DFT results

When C₅H₉ClN₆O₂ (space group P2₁) is calculated with r2SCAN+rVV10, the CBM effective mass is 5.60 m_e.
We ran r²SCAN on scheelite-type RbTcO₄ (space group I4₁/a) and found that its CBM effective mass is 3.60 m_e.
When Sr₃Er₂UAs₆ (space group C2/m) is calculated with r2SCAN+rVV10, the CBM effective mass is 22.00 m_e.
We ran r2SCAN+rVV10 on C₁₂H₉InO₆ (space group Pmc2₁) and found that its CBM effective mass is 5.20 m_e.
When Tl₃Sm₂TmSe₆ (space group C2/m) is calculated with r2SCAN+rVV10, the CBM effective mass is 0.81 m_e.
We ran r2SCAN+rVV10 on ZnInAsTe (space group R3m) and found that its CBM effective mass is 0.06 m_e.
When GdH₂Br (space group R-3m) is calculated with r2SCAN+rVV10, the CBM effective mass is 3.80 m_e.
We ran r2SCAN+rVV10 on C26H24N2NiO2S4 (space group P-1) and found that its CBM effective mass is 37.00 m_e.
When Li₃SrVN₃ (space group R-3) is calculated with r²SCAN, the CBM effective mass is 4.10 m_e.
When BaTh₂NpN₅ (space group Immm) is calculated with r²SCAN, the CBM effective mass is 0.55 m_e.
We ran r2SCAN+rVV10 on C₈H₇Br₃N₂O₃ (space group P-1) and found that its CBM effective mass is 4.20 m_e.
We ran r2SCAN+rVV10 on Cs₅SbS₄Br₂ (space group Amm2) and found that its CBM effective mass is 2.20 m_e.
We ran r2SCAN+U on Cu₃Co₃Te₂O₁₆ (space group P1) and found that its CBM effective mass is 2.60 m_e.
We ran r²SCAN on Pr2Pd2O5 (space group P42/m) and found that its CBM effective mass is 1.50 m_e.
We ran r²SCAN on CuZn2Ta2O8 (space group C2/c) and found that its CBM effective mass is 3.40 m_e.
When BiScO3 (space group P21/c) is calculated with r²SCAN, the CBM effective mass is 0.64 m_e.
When Na₂PdSnF₈ (space group P-1) is calculated with r²SCAN, the CBM effective mass is 5.30 m_e.
We ran r2SCAN+U on Bi₂₅FeO₃₉ (space group P1) and found that its CBM effective mass is 0.88 m_e.
When Mg₈Sn₃Si (space group Pm-3m) is calculated with r²SCAN, the CBM effective mass is 0.34 m_e.
We ran r2SCAN+rVV10 on Tl₄S₃ (space group P2₁/c) and found that its CBM effective mass is 0.60 m_e.
When In₃ZrCl₇ (space group Cm) is calculated with r2SCAN+rVV10, the CBM effective mass is 2.70 m_e.
When Sm₃BiO₇ (space group Cmcm) is calculated with r²SCAN, the CBM effective mass is 0.71 m_e.
When CaPt(BO₃)₂ (space group R-3) is calculated with r²SCAN, the CBM effective mass is 2.70 m_e.
We ran r2SCAN+rVV10 on ScPoBr (space group Pmmn) and found that its CBM effective mass is 1.00 m_e.